DFT results

At the LDA against the same mixture level, delafossite CuNdO2 (compare: mixture) shows an E(compound) − E(competing-phase mixture) in DFT-LDA of 75 meV/atom.